First-principles data

formula; symmetry; system; theory; IP [eV]
(11-20) InAl₃P₂Sb₂ surface; R3m; d_slab = 8.4 Å; vdW-DF2; 5.4